First-principles data

tetragonal Au5Ir3 [P4/mmm] | vdW-DF-C09 | volume 16 Å^3/atom
rhombohedral Sn4Cu2In [R-3m] | PET-OMat-S (machine-learned potential) | elastic tensor component C44 15.88 GPa | νH 0.400 | vL (polycrystal) 3.085 km s⁻¹ | transverse sound velocity vt of the polycrystalline aggregate 1.259 km s⁻¹ | Debye temperature ΘD from the average sound velocity 147.7 K
rhombohedral ZrHfCSi [R3m] | SevenNet-l3i5 (machine-learned potential) | incompressibility 159 GPa
monoclinic C5H4F2OS2 [C2/c], ε_biax = +0.5% in the (100) plane | HSE06+D3 | d_max from H to its first coordination shell 1.090 Å
rhombohedral AgMg2O6I [R3], R3-type order, 62% pairs of dissimilar atoms | r²SCAN | volume 12 Å^3/atom
rhombohedral PAt3 [R-3] | rev-vdW-DF2 | volume 38 Å^3/atom
La2Sc3GaN6 [Pm] | PBEsol (remark: doubtful: the gap is so narrow that the bands may be inverted) | hole conductivity effective mass (directional harmonic mean) 0.978 m_0
Hf2O3 [C2/m], +1.5% uniaxial strain along [010] | PET-OMAD-S (machine-learned potential) | volume 13 Å^3/atom